Computed values

Q: What does WC give for tetragonal Cd2 S4 Si1 (I-42m) (under uniaxial strain of +3% in the [100] direction)?
A: The theoretical Eg (direct) is 2.313 eV.

Q: What does DFT-PBEsol give for tetragonal Ca1 Ga2 N4 Si1 (I-42m) (at 3 gigapascals)?
A: The theoretical Eg (direct) is 2.200 eV.

Q: What does DFT-HSE06 give for K2CdGeS4 (C2)?
A: The theoretical Eg (direct) is 3.389 eV, the directionally averaged hole effective mass (harmonic mean) is 1.062 m0, the VRH shear modulus G is 8.71 GPa, the E_VRH is 23.53 GPa, the Poisson's ratio νH in the Hill approximation is 0.350 and the longitudinal acoustic velocity (polycrystalline average) is 3.583 km s⁻¹.

Task: estimate the DFT-HSE06 result for monoclinic Ag2 Hg1 S3 Se1 Sn1 (Cm).
Answer: theoretical Eg (direct) 0.864 eV and directionally averaged hole effective mass (harmonic mean) 0.304 m0

Task: estimate the DFT-PBEsol result for trigonal Ca3 N2 (P-3m1) (-2.4% isotropic strain within the (10-10) plane).
Answer: theoretical Eg (direct) 2.181 eV
When unstrained Ca3 N2 (α, anti-bixbyite, Ia-3) is measured, the band gap is 1.55 eV.

Q: What does GW (G₀W₀@HSE06) give for CdS (P42/mnm) (-1.2% uniaxial strain along [110])?
A: The theoretical Eg (direct) is 2.579 eV.
When unstrained CdS (P63mc) is measured, the band gap is 2.4 eV (bulk).

Q: What does HSE12 give for LiCd2InSe2S2 (Fmm2)?
A: The theoretical Eg (direct) is 2.585 eV.

Task: estimate the B1WC result for monoclinic Ba1 Bi2 O4 (C2/m) (at 6 gigapascals).
Answer: theoretical Eg (direct) 3.554 eV

Q: What does DFT-HSE06 give for InAlSb2 (R3m) (on the lattice of InGaSb2)?
A: The theoretical Eg (direct) is 1.042 eV.

Task: estimate the DFT-HSE06 result for orthorhombic ordered Sc₀.₂₅Ga₀.₂₅Al₀.₅N (Cmmm).
Answer: theoretical Eg (direct) 3.585 eV

Q: What does r²SCANh give for B2Cl3I3 (Pm) (at 3 GPa)?
A: The theoretical Eg (direct) is 3.730 eV.

Task: estimate the DD-r²SCANH result for hexagonal Ac1 Cs1 Se2 (P6₃/mmc) (at the lattice parameters of CsAcS₂).
Answer: theoretical Eg (direct) 3.964 eV